Computed values

Calculations on YAg2In [Fm-3m] with r²SCAN yield an elastic shear modulus of 27 GPa and a modulus of elasticity of 74 GPa.